1. CaYRh2As2 (P-3m1, trigonal): r2SCAN wavelength of the dip in reflectivity 500 nm, dip reflectivity R_dip 45 %